Calculated properties

Q: What does PBEsol on HSE06 geometries give for the Sb_{Si}–S_{Si} pair in c-silicon (charge 0, spin 1/2, about C3v symmetry, nucleus: Si with 4 Si at 2.35 to 2.36 Å, 3.86 Å from the atom with the most spin, mean of 3 alike) (remark: the cell is far too small for this state; the isotropic part lacks core polarization)?
A: The A_iso(²⁹Si) is -15.4 MHz and the b(²⁹Si) (A∥ = a + 2b) is -0.56 MHz.

Q: What does r²SCAN on HSE06 geometries give for Fe on Si's site in 3C-SiC (space group F-43m) (3C polytype, charge +2, spin 1, about Td symmetry, nucleus: Si with 4 C at 1.88 to 1.89 Å, 4.37 Å from the atom with the most spin, mean of 6 alike) (remark: may be spin-contaminated; the isotropic part lacks core polarization)?
A: The A_iso(²⁹Si) is -0.64 MHz and the b(²⁹Si) (A∥ = a + 2b) is -0.23 MHz.